First-principles data

* surface reaction AlH(N(CH3)2)(ads) → Al(N(CH3)2)(ads) + H(ads) on Mo(110): harmonic transition-state theory on optB88-vdW//rev-vdW-DF2 (remark: the same calculation in rev-vdW-DF2 missed its lab check on barriers) log10 of the backward rate constant in site⁻¹ s⁻¹ at 300 °C and unit coverages 10.8
* the reaction Cu(CH3NC(CH3)NCH2)* → Cu* + CH3NC(CH3)NCH2* on Al-terminated θ-CuAl2(001): harmonic transition-state theory on rev-vdW-DF2 (remark: this method missed its lab check on barriers; the surface itself rearranges; no saddle, as the path falls straight to the products) log10 of the backward rate constant in site⁻¹ s⁻¹ at 300 °C and unit coverages 8.2
* cyclo[C(CH2CH3)(SiH)CHCHCHCH]* → cyclo[C(CH2CH3)(Si)CHCHCHCH]* + H* on Ni/Si-terminated NiSi(111): harmonic transition-state theory on rev-vdW-DF2 (remark: this method missed its lab check on barriers) log10 of the backward rate constant in site⁻¹ s⁻¹ at 300 °C and unit coverages 4.1
* the reaction SiF2I* → SiFI* + F* on Ni-terminated δ-Ni2Si(100) (axes b < a < c): harmonic transition-state theory on r2SCAN+rVV10//rev-vdW-DF2 (remark: the same calculation in rev-vdW-DF2 missed its lab check on barriers; an adsorbate has partly split) log10 of the backward rate constant in site⁻¹ s⁻¹ at 300 °C and unit coverages 6.0
* surface reaction MoF5(ads) + SiI3(ads) → MoF4(ads) + SiFI3(ads) on Si-terminated tetragonal MoSi2(112): harmonic transition-state theory on RPBE//rev-vdW-DF2 (remark: an adsorbate has partly split; only an estimate, as no saddle converged) log10 of the backward rate constant in site⁻¹ s⁻¹ at 300 °C and unit coverages -15.7
* the reaction AlH(CH3)2Cl* + TiCl3* → Ti(CH3)Cl3* + AlH(CH3)Cl* on Al-terminated γ-TiAl(110): harmonic transition-state theory on r2SCAN+rVV10//rev-vdW-DF2 (remark: the same calculation in rev-vdW-DF2 missed its lab check on barriers; the slab's lower magnetic state isn't used) log10 of the backward rate constant in site⁻¹ s⁻¹ at 300 °C and unit coverages 3.5
* splitting of surface-bound Si2H6 into surface-bound SiH3SiH2 and one hydrogen adatom on the Si termination of C54-TiSi2(111) precovered with CH3CH(CH3)O at an areal density of 4.4 nm⁻², 1.36 nm² cell: harmonic transition-state theory on optB88-vdW//rev-vdW-DF2 (remark: the same calculation in rev-vdW-DF2 missed its lab check on clean surfaces' barriers; the surface itself rearranges; the layer rearranges into a higher form than its reference, and a lower one may exist; an adsorbed state may be short-lived; the layer has a lower arrangement that the search missed; counts from the reactant's rearranged layer; the top may be too high, as its layer is in a higher form than the reactant's; the search may have missed a lower arrangement of the layer; the barrier may be far too high, as the top wasn't joined to the reactant; no saddle, as the path falls straight to the products; further bonds break past the saddle) log10 of the backward rate constant in site⁻¹ s⁻¹ at 300 °C and unit coverages 4.6
* reaction Ti(CH3CH(CH3)O)2(NH)* + H* → Ti(CH3CH(CH3)O)(NH)* + CH3CH(CH3)OH* on N/Ti-terminated TiN(100): harmonic transition-state theory on r2SCAN+rVV10//rev-vdW-DF2 (remark: the same calculation in rev-vdW-DF2 missed its lab check on barriers; the saddle is only one stage's, and another may be higher; a lower minimum than the products' lies just after the saddle; DFT didn't follow the whole path) log10 of the backward rate constant in site⁻¹ s⁻¹ at 300 °C and unit coverages 11.2
* surface reaction Al(CH3)2* + CoCl2* ⟶ Al(CH3)2Cl* + CoCl* on the Al/Co-terminated CoAl(110) slab: harmonic transition-state theory on rev-vdW-DF2 (remark: this method missed its lab check on barriers; the program warned about an electronic state; the saddle has no imaginary mode on a rigid slab; close to its periodic image, so may depend on the cell's size; a lower path, on which other bonds change too, may exist; the barrier may be too low, as DFT didn't follow the whole path) log10 of the backward rate constant in site⁻¹ s⁻¹ at 300 °C and unit coverages 5.6
* surface reaction H2(ad) → 2 H(ad) on Ru(10-15) with coadsorbed C2H5 (5.9 nm⁻²), 1.35 nm² cell: harmonic transition-state theory on optB88-vdW//rev-vdW-DF2 (remark: the same calculation in rev-vdW-DF2 missed its lab check on clean surfaces' barriers; the layer rearranges into a lower form than its reference; the barrier may be too high, as the path starts above the reactants' lowest state; counts from the reactant's rearranged layer; the top may be too high, as its layer is in a higher form than the reactant's; the search may have missed a lower arrangement of the layer) log10 of the backward rate constant in site⁻¹ s⁻¹ at 300 °C and unit coverages 1.6
* reaction of adsorbed MoO(NH)Cl2 to form adsorbed MoO(HCl)NCl at the molybdenum/nitrogen-terminated (001) face of beta-phase Mo2N: harmonic transition-state theory on rev-vdW-DF2 (remark: this method missed its lab check on barriers; a bond is so stretched that an adsorbate may be little more than its pieces) log10 k_b(300 °C) in s⁻¹, backward reaction 11.5
* surface reaction H2(ad) → 2 H(ad) on Rh(111) with coadsorbed PF3 (3.0 nm⁻²), 1.01 nm² cell: harmonic transition-state theory on optB88-vdW//rev-vdW-DF2 (remark: the same calculation in rev-vdW-DF2 missed its lab check on clean surfaces' barriers) log10 of the backward rate constant in site⁻¹ s⁻¹ at 300 °C and unit coverages 9.6, log10 of the reactive sticking coefficient at 300 °C, neglecting site blocking by the layer 0.0
* the reaction AlH(hfac)* → Al(hfac)* + H* on Ir(111), hfac: hexafluoroacetylacetonate: harmonic transition-state theory on rev-vdW-DF2 (remark: this method missed its lab check on barriers; the barrier may be far too high, as the path may not begin at the reactant's lowest pose) log10 of the backward rate constant in site⁻¹ s⁻¹ at 300 °C and unit coverages 9.2
* the reaction WO* → W* + O* on Si-terminated tetragonal WSi2(112): harmonic transition-state theory on r2SCAN+rVV10//rev-vdW-DF2 (remark: the same calculation in rev-vdW-DF2 missed its lab check on barriers; the surface itself rearranges; the saddle has no imaginary mode on a rigid slab; a much lower path may exist) log10 of the backward rate constant in site⁻¹ s⁻¹ at 300 °C and unit coverages 5.2
* the reaction cyclo[CH(SiI)CHCHCHCH]* → cyclo[CH(Si)CHCHCHCH]* + I* on Sc/Si-terminated ScSi(010) (axes c < a < b): harmonic transition-state theory on rev-vdW-DF2 (remark: this method missed its lab check on barriers; the program warned about an electronic state; the path may rise further; a lower path, on which other bonds change too, may exist; the barrier may be far too high, as the path may not begin at the reactant's lowest pose; only an estimate, as no saddle converged) log10 of the backward rate constant in site⁻¹ s⁻¹ at 300 °C and unit coverages -8.9
* conversion of surface-bound SiI3N(C(CH3)(NCH(CH3)2))(CH(CH3)2) to surface-bound SiI2N(C(CH3)(NCH(CH3)2))(CH(CH3)2) plus one iodine adatom on the cobalt/silicon-terminated (100) face of CoSi: harmonic transition-state theory on RPBE//rev-vdW-DF2 (remark: only an estimate, as no saddle converged) log10 of the backward rate constant in site⁻¹ s⁻¹ at 300 °C and unit coverages 8.1, log10 of the reactive uptake coefficient per gas-surface collision at T = 300 °C -6.2
* the reaction CHNH2* → NH2* + CH* on Si-terminated TaSi2(10-12): harmonic transition-state theory on r2SCAN+rVV10//rev-vdW-DF2 (remark: the same calculation in rev-vdW-DF2 missed its lab check on barriers) log10 of the backward rate constant in site⁻¹ s⁻¹ at 300 °C and unit coverages -8.1
* splitting of chemisorbed HCO into adsorbed CH and an oxygen adatom on Si-terminated NbSi2(10-12): harmonic transition-state theory on rev-vdW-DF2 (remark: this method missed its lab check on barriers; the surface itself rearranges) log10 of the backward rate constant in site⁻¹ s⁻¹ at 300 °C and unit coverages -6.0